compound & symmetry & system & functional & remark & result \\
\hline
CaSbS₂F & P4/nmm, No. 129 & - & rev-vdW-DF2 & - & D_calc 4.003 g cm⁻³; mean nearest-neighbour distance 2.465 Å; lattice parameter a 3.877 Å; unit cell dimension c 13.52 Å; mean radius of the first coordination shell around the sulfur site 2.689 Å \\
TaNi7 & Fm-3m & -1.5% uniaxial strain along [110] & DFT (PBEsol) & - & D_calc 11.06 g cm⁻³; mean nearest-neighbour distance 2.472 Å; distance from nickel to the closest atom in its first coordination shell 2.472 Å; longest Ni–neighbour distance in the first coordination sphere 2.512 Å; average Poisson strain 0.460 % \\
Al4NbGa3 & I4/mmm & - & r2SCAN meta-GGA & - & D_calc 5.215 g cm⁻³; mean nearest-neighbour distance 2.687 Å; lattice parameter a 4.667 Å; unit cell dimension c 11.98 Å; Al-site bond length averaged over the 14 nearest neighbours 2.957 Å \\
BaLaFeTaO6 & Cm & - & r2SCAN meta-GGA & - & D_calc 7.624 g cm⁻³; β (conventional cell) 125.6 degrees; Ta-site bond length averaged over the 6 nearest neighbours 1.998 Å \\
BaCaZrTiO6 & P4mm & - & r2SCAN meta-GGA & - & D_calc 5.046 g cm⁻³; mean nearest-neighbour distance 2.093 Å; lattice parameter a 4.015 Å; unit cell dimension c 8.419 Å; Ca-site bond length averaged over the 8 nearest neighbours 2.669 Å \\
hafnium aluminum carbide HfAl₄C₅ & R3̄m, No. 166 & - & r2SCAN meta-GGA & - & D_calc 5.625 g cm⁻³; mean nearest-neighbour distance 2.158 Å; lattice parameter a 3.124 Å; unit cell dimension c 36.32 Å; Al-site bond length averaged over the 6 nearest neighbours 2.154 Å \\
Co-In-Ni compound CoIn₃Ni₄ & P4/mmm, No. 123 & - & r2SCAN meta-GGA & - & D_calc 9.359 g cm⁻³; mean nearest-neighbour distance 2.614 Å; lattice parameter a 3.050 Å; unit cell dimension c 12.17 Å; In-site bond length averaged over the 12 nearest neighbours 2.802 Å \\
NaAg2AlBr6 & Fm-3m & - & HSE06 hybrid DFT & - & D_calc 4.268 g cm⁻³; mean nearest-neighbour distance 2.750 Å; lattice parameter a 10.51 Å; mean radius of the first coordination shell around the bromine site 2.469 Å \\
Ta5Fe4Co & P4/mmm & - & DFT (PBEsol) & - & D_calc 14.18 g cm⁻³; mean nearest-neighbour distance 2.619 Å; lattice parameter a 3.033 Å; unit cell dimension c 15.11 Å; Fe-site bond length averaged over the 8 nearest neighbours 2.621 Å \\
magnesium tin sulfide Mg₄Sn₃S₇ & Imm2, No. 44 & - & r2SCAN meta-GGA & - & D_calc 3.831 g cm⁻³; mean nearest-neighbour distance 2.632 Å; lattice parameter a 3.804 Å; cell parameter along the b axis 5.548 Å; unit cell dimension c 27.84 Å; Mg-site bond length averaged over the 6 nearest neighbours 2.677 Å \\
Mn-Ru-Li compound MnRu₂Li & Fm3̄m, No. 225 & - & DFT (PBEsol) & not the ground state & D_calc 9.325 g cm⁻³; mean nearest-neighbour distance 2.481 Å; lattice parameter a 5.729 Å; Ru-site bond length averaged over the 8 nearest neighbours 2.481 Å \\
Hf2Re3Fe & R-3m & - & DFT (PBEsol) & - & D_calc 16.73 g cm⁻³; mean nearest-neighbour distance 2.720 Å; lattice parameter a 5.146 Å; unit cell dimension c 12.61 Å; Re-site bond length averaged over the 6 nearest neighbours 2.573 Å \\
indium ruthenium oxide InRuO₃ & Pnma, No. 62 & - & r2SCAN meta-GGA & - & D_calc 7.837 g cm⁻³; mean nearest-neighbour distance 2.061 Å; lattice parameter a 5.405 Å; cell parameter along the b axis 7.755 Å; unit cell dimension c 5.335 Å; In-site bond length averaged over the 8 nearest neighbours 2.402 Å \\
Na-Ca-Bi compound Na₄CaBi₂ & R3̄m, No. 166 & - & DFT (PBEsol) & - & D_calc 4.410 g cm⁻³; mean nearest-neighbour distance 3.175 Å; lattice parameter a 5.290 Å; unit cell dimension c 25.64 Å; mean radius of the first coordination shell around the sodium site 3.401 Å \\
hafnium molybdenum nitride Hf₄MoN₃ & P6₃/mmc, No. 194 & - & r2SCAN meta-GGA & - & D_calc 13.13 g cm⁻³; mean nearest-neighbour distance 2.329 Å; lattice parameter a 3.176 Å; unit cell dimension c 24.68 Å; mean radius of the first coordination shell around the hafnium site 2.262 Å \\
MoGeO₄ & Pmmm, No. 47 & - & r2SCAN meta-GGA & - & D_calc 6.168 g cm⁻³; mean nearest-neighbour distance 1.911 Å \\